Calculations on the (010) surface of monoclinic CSi2 (C2/m, #12) (film thickness 9.7 Å) with non-SCC DFTB (tight binding) yield a surface energy of 1.57 J/m². With PBEsol, we obtain for the (110) surface of orthorhombic MnCoPdNi (Pmm2, #25) (film thickness 6.4 Å) a surface energy of 1.95 J/m². Calculations on the (110) surface of body-centered cubic molybdenum (film thickness 19.8 Å) with spline MEAM (force field) yield a surface energy of 2.62 J/m². When Mo (bcc, Im-3m) is measured, the mean surface energy is 2.2 J/m². With r2SCAN, we obtain for the (11-20) surface of rhombohedral Pb5Se4Te (R-3m, #166) (film thickness 8.7 Å) (remark: doubtful: it includes the strain energy of another functional's geometry) a surface energy of 0.32 J/m². Calculations on the (11-20) surface of rhombohedral GaBSb2 (R3m, #160) (film thickness 4.0 Å) with PET-OMAD-S (machine-learned potential) yield a surface energy of 0.49 J/m². Calculations on the (110) surface of tetragonal germanium dioxide (film thickness 9.4 Å) with rigid-ion Morse (force field) yield a surface energy of 1.97 J/m². With PBEsol, we obtain for the (110) surface of tetragonal BiTaO4 (bismuth tantalate) (I4_1/amd, #141) (film thickness 5.3 Å) a surface energy of 0.55 J/m². With PET-MAD-S 1.6 (machine-learned potential), we obtain for the (010) surface of BaSrMg2 (Cm) (4.1 Å film) a surface energy of 0.49 J/m². Calculations on the (10-10) surface of trigonal Ag2In3 (P-3m1, #164) (film thickness 8.1 Å) with PET-OMat-S (machine-learned potential) yield a surface energy of 0.51 J/m². Calculations on the (001) surface of Zr (Fm-3m) (9.1 Å film) with r2SCAN yield a surface energy of 1.52 J/m². Experimentally, Zr (α (hcp), P63/mmc) has a mean surface energy of 1.9 J/m². With PET-OMat-S (machine-learned potential), we obtain for the (100) surface of orthorhombic CuSe2 (copper diselenide) (Pnnm, #58) (film thickness 12.4 Å) a surface energy of 0.39 J/m². Calculations on the (11-20) surface of rhombohedral MgZnSe2 (R3m, #160) (film thickness 16.6 Å) with LDA (remark: doubtful: it includes the strain energy of another functional's geometry) yield a surface energy of 0.51 J/m².